Task: estimate the harmonic transition-state theory on RPBE//rev-vdW-DF2 result for Ru(PF₃)₂* → Ru(PF₃)* + PF₃* on Al-terminated RuAl(100) (remark: an adsorbate has partly split).
Answer: log10 of the backward rate constant in s⁻¹ (300 °C, per site at unit coverages) 0.3

Q: What does harmonic transition-state theory on RPBE//rev-vdW-DF2 give for the RhH(PF₃)₄* → RhH(PF₃)₃* + PF₃* step on Si-terminated RhSi(011), MnP prototype, with b < a < c?
A: The log10 of the backward rate constant in s⁻¹ (300 °C, per site at unit coverages) is -9.9 and the log10 of the reaction probability per collision from the gas (300 °C) is -17.8.

Q: What does harmonic transition-state theory on optB88-vdW//rev-vdW-DF2 give for the dissociation of adsorbed SiHI₂ into adsorbed SiI₂ and H on Ni/Si-terminated NiSi(010) (b < a < c setting) (remark: the same calculation in rev-vdW-DF2 missed its lab check on barriers; the barrier may be far too high, as the path may not begin at the reactant's lowest pose)?
A: The log10 of the backward rate constant in s⁻¹ (300 °C, per site at unit coverages) is 3.7.

Q: What does harmonic transition-state theory on RPBE//rev-vdW-DF2 give for the reaction N2* → 2 N* on Si-terminated C49-TiSi2(021) (axes a < c < b)?
A: The log10 of the backward rate constant in s⁻¹ (300 °C, per site at unit coverages) is -7.6 and the log10 of the reaction probability per collision from the gas (300 °C) is -9.0.

Task: estimate the harmonic transition-state theory on optB88-vdW//rev-vdW-DF2 result for the reaction Co(CH3N(CH3)CH2CHN(CH3)CH3)Cl2* → CoCl2* + CH3N(CH3)CH2CHN(CH3)CH3* on Si-terminated CoSi2(111) (remark: the same calculation in rev-vdW-DF2 missed its lab check on barriers; the barrier may be far too high, as the path may not begin at the reactant's lowest pose; no saddle was found on the path).
Answer: log10 of the backward rate constant in s⁻¹ (300 °C, per site at unit coverages) 5.3

Q: What does harmonic transition-state theory on RPBE//rev-vdW-DF2 give for BHI₂* dissociation to BI₂* + H* at the (111) surface of copper (remark: only an estimate, as no saddle converged)?
A: The log10 of the backward rate constant in s⁻¹ (300 °C, per site at unit coverages) is 8.2 and the log10 of the reaction probability per collision from the gas (300 °C) is -7.9.

Task: estimate the harmonic transition-state theory on optB88-vdW//rev-vdW-DF2 result for the dissociation of adsorbed SiHCl₃ into adsorbed SiCl₃ and H on Co/Si-terminated CoSi(100) with 7.7 preadsorbed O atoms per nm² (1.17 nm² cell) (remark: the same calculation in rev-vdW-DF2 missed its lab check on clean surfaces' barriers; the surface itself rearranges; the layer rearranges into a lower form than its reference; an adsorbed state may be short-lived; the layer has a lower arrangement that the search missed; counts from the reactant's rearranged layer; the barrier may be too low, as DFT didn't follow the whole path).
Answer: log10 of the backward rate constant in s⁻¹ (300 °C, per site at unit coverages) 0.4

Q: What does harmonic transition-state theory on optB88-vdW//rev-vdW-DF2 give for the reaction CH2NH2* → CHNH2* + H* on Si-terminated tetragonal MoSi2(112) (remark: the same calculation in rev-vdW-DF2 missed its lab check on barriers; the surface itself rearranges)?
A: The log10 of the backward rate constant in s⁻¹ (300 °C, per site at unit coverages) is 2.0.

Task: estimate the harmonic transition-state theory on RPBE//rev-vdW-DF2 result for the reaction SiFCH3* → CH3* + SiF* on Si-terminated tetragonal WSi2(112) (remark: the surface itself rearranges).
Answer: log10 of the backward rate constant in s⁻¹ (300 °C, per site at unit coverages) 0.1

Q: What does harmonic transition-state theory on rev-vdW-DF2 give for the elementary step SiH₃OC(CH₃)(CHC(CH₃)(O))(ads) → acac(ads) + SiH₃(ads) on the Rh(211) surface (acac: acetylacetonate) (remark: this method missed its lab check on barriers; a bond is so stretched that an adsorbate may be little more than its pieces; the path may rise further; it probably has a faster way to split; only an estimate, as no saddle converged; further bonds break past the saddle)?
A: The log10 of the backward rate constant in s⁻¹ (300 °C, per site at unit coverages) is -4.1.

Q: What does harmonic transition-state theory on r2SCAN+rVV10//rev-vdW-DF2 give for the reaction SiOCH(CH2N(CH3)2)(CH3)* → dmap* + Si* on Ni-terminated δ-Ni2Si(100) (axes b < a < c) (dmap: 1-dimethylamino-2-propoxide) (remark: the same calculation in rev-vdW-DF2 missed its lab check on barriers; the surface itself rearranges; the saddle has no imaginary mode on a rigid slab)?
A: The log10 of the backward rate constant in s⁻¹ (300 °C, per site at unit coverages) is 5.9.

Q: What does harmonic transition-state theory on r2SCAN+rVV10//rev-vdW-DF2 give for the dissociation of adsorbed BH₃ into adsorbed BH₂ and H on O-precovered Mo(110) (10.7 O atoms per nm²) (1.12 nm² cell) (remark: the same calculation in rev-vdW-DF2 missed its lab check on clean surfaces' barriers; the layer rearranges into a higher form than its reference, and a lower one may exist; the layer rearranges into a lower form than its reference; the layer has a lower arrangement that the search missed; the barrier may be far too high, as the path may not begin at the reactant's lowest pose; the barrier may be too low, as DFT didn't follow the whole path)?
A: The log10 of the backward rate constant in s⁻¹ (300 °C, per site at unit coverages) is 2.8.

Q: What does harmonic transition-state theory on RPBE//rev-vdW-DF2 give for COOH(a) → CO₂(a) + H(a) on the Si-terminated (101̄2) face of TaSi₂ (remark: the surface itself rearranges)?
A: The log10 of the backward rate constant in s⁻¹ (300 °C, per site at unit coverages) is 7.7.

Q: What does harmonic transition-state theory on optB88-vdW//rev-vdW-DF2 give for the reaction Cu(CH3C(O)CHC(CH2)O)(acac)* → Cu(acac)* + CH3C(O)CHC(CH2)O* on Al-terminated θ-CuAl2(001) (acac: acetylacetonate) (remark: the same calculation in rev-vdW-DF2 missed its lab check on barriers; the surface itself rearranges)?
A: The log10 of the backward rate constant in s⁻¹ (300 °C, per site at unit coverages) is 0.7.

Q: What does harmonic transition-state theory on optB88-vdW//rev-vdW-DF2 give for the reaction Al(CH3)Br2* → AlBr2* + CH3* on W(110) (remark: the same calculation in rev-vdW-DF2 missed its lab check on barriers; a bond is so stretched that an adsorbate may be little more than its pieces; only an estimate, as no saddle converged; a reactant or product has no intact minimum)?
A: The log10 of the backward rate constant in s⁻¹ (300 °C, per site at unit coverages) is -4.8.

Q: What does harmonic transition-state theory on r2SCAN+rVV10//rev-vdW-DF2 give for the reaction Co(CH3C(O)CHC(CH2)O)(acac)* → Co(acac)* + CH3C(O)CHC(CH2)O* on Al/Co-terminated CoAl(110) (acac: acetylacetonate) (remark: the same calculation in rev-vdW-DF2 missed its lab check on barriers; the energy of spin polarization is rev-vdW-DF2's; the program warned about an electronic state; may be too high, as its change with spin is borrowed; the barrier may be far too high, as the path may not begin at the reactant's lowest pose; DFT didn't follow the whole path; the slab's lower magnetic state isn't used)?
A: The log10 of the backward rate constant in s⁻¹ (300 °C, per site at unit coverages) is 2.9.

Task: estimate the harmonic transition-state theory on RPBE//rev-vdW-DF2 result for the surface step Al(CH₃)₂Cl* + TiCl₄* → Al(CH₃)₂Cl₂* + TiCl₃* on the aluminum-terminated (110) face of Al₃Ti (remark: close to its periodic image, so may depend on the cell's size).
Answer: log10 of the backward rate constant in s⁻¹ (300 °C, per site at unit coverages) -1.3

Q: What does harmonic transition-state theory on optB88-vdW//rev-vdW-DF2 give for the reaction Al(CH3CH(CH2)CH3)3Cl* + Rh(PF3)2* → Al(CH3CH(CH2)CH3)2Cl* + Rh(CH3CH(CH2)CH3)(PF3)2* on Al/Rh-terminated RhAl(110) (remark: the same calculation in rev-vdW-DF2 missed its lab check on barriers; an adsorbate has partly split)?
A: The log10 of the backward rate constant in s⁻¹ (300 °C, per site at unit coverages) is -1.0.

Task: estimate the harmonic transition-state theory on RPBE//rev-vdW-DF2 result for the reaction Al(EtCp)(CH3)2* → Al(EtCp)(CH3)* + CH3* on Al/Ni-terminated NiAl(110).
Answer: log10 of the backward rate constant in s⁻¹ (300 °C, per site at unit coverages) 8.9 and log10 of the reaction probability per collision from the gas (300 °C) -13.9

Task: estimate the harmonic transition-state theory on optB88-vdW//rev-vdW-DF2 result for the reaction H2* → 2 H* on Ru(10-15) precovered with 5.9 C2H5 per nm² (1.35 nm² cell) (remark: the same calculation in rev-vdW-DF2 missed its lab check on clean surfaces' barriers; the layer rearranges into a lower form than its reference; the barrier may be too high, as the path starts above the reactants' lowest state; counts from the reactant's rearranged layer; the top may be too high, as its layer is in a higher form than the reactant's; the search may have missed a lower arrangement of the layer).
Answer: log10 of the backward rate constant in s⁻¹ (300 °C, per site at unit coverages) 1.6

Task: estimate the harmonic transition-state theory on optB88-vdW//rev-vdW-DF2 result for H transfer from N₂H₄* to hfac* to form Hhfac* and NH₂NH* on the Ir(111) surface (Hhfac: hexafluoroacetylacetone (enol), hfac: hexafluoroacetylacetonate) (remark: the same calculation in rev-vdW-DF2 missed its lab check on barriers).
Answer: log10 of the backward rate constant in s⁻¹ (300 °C, per site at unit coverages) 11.1

Q: What does harmonic transition-state theory on r2SCAN+rVV10//rev-vdW-DF2 give for AlBrI₃(a) → AlBrI₂(a) + I(a) on the Al-terminated (110) face of Al₃Ta (remark: the same calculation in rev-vdW-DF2 missed its lab check on barriers; an earlier saddle may be higher)?
A: The log10 of the backward rate constant in s⁻¹ (300 °C, per site at unit coverages) is 4.4.

Q: What does harmonic transition-state theory on r2SCAN+rVV10//rev-vdW-DF2 give for the reaction NO* → N* + O* on Sc/Si-terminated ScSi(010) (axes c < a < b) (remark: the same calculation in rev-vdW-DF2 missed its lab check on barriers; the program warned about an electronic state)?
A: The log10 of the backward rate constant in s⁻¹ (300 °C, per site at unit coverages) is -7.8.

Task: estimate the harmonic transition-state theory on rev-vdW-DF2 result for Ti(HCl)NCl₂* formation from Ti(NH)Cl₃* on N/Ti-terminated TiN(100) (remark: this method missed its lab check on barriers; a bond is so stretched that an adsorbate may be little more than its pieces).
Answer: log10 of the backward rate constant in s⁻¹ (300 °C) 11.7

Q: What does harmonic transition-state theory on optB88-vdW//rev-vdW-DF2 give for the reaction SiI2N(CH3)2* → N(CH3)2* + SiI2* on Si-terminated NbSi2(10-12) (remark: the same calculation in rev-vdW-DF2 missed its lab check on barriers; the surface itself rearranges)?
A: The log10 of the backward rate constant in s⁻¹ (300 °C, per site at unit coverages) is 7.6.

Q: What does harmonic transition-state theory on optB88-vdW//rev-vdW-DF2 give for detachment of PF₃ from surface-bound Co(PF₃), with both PF₃ and Co staying adsorbed, on Co(0001) (remark: the same calculation in rev-vdW-DF2 missed its lab check on barriers; no saddle, as the path falls straight to the products)?
A: The log10 of the backward rate constant in s⁻¹ (300 °C, per site at unit coverages) is 11.9.

Task: estimate the harmonic transition-state theory on RPBE//rev-vdW-DF2 result for the dissociation of adsorbed cyclo[C(CH₂CH₃)(SiI₃)CHCHCHCH] into adsorbed EtCp and SiI₃ on the Si-terminated (111) surface of NiSi₂.
Answer: log10 of the backward rate constant in s⁻¹ (300 °C, per site at unit coverages) -4.5 and log10 of the reaction probability per collision from the gas (300 °C) -17.3

Task: estimate the harmonic transition-state theory on optB88-vdW//rev-vdW-DF2 result for the reaction Ti(Cp)* + H* → Ti* + CpH* on Si-terminated TiSi(210) (axes b < c < a) (remark: the same calculation in rev-vdW-DF2 missed its lab check on barriers; only an estimate, as no saddle converged).
Answer: log10 of the backward rate constant in s⁻¹ (300 °C, per site at unit coverages) 9.5

Task: estimate the harmonic transition-state theory on r2SCAN+rVV10//rev-vdW-DF2 result for the reaction Si3H8* → SiH3SiH2SiH2* + H* on Si-terminated ZrSi2(021) (axes c < a < b) (remark: the same calculation in rev-vdW-DF2 missed its lab check on barriers).
Answer: log10 of the backward rate constant in s⁻¹ (300 °C, per site at unit coverages) -1.7 and log10 of the reaction probability per collision from the gas (300 °C) -0.1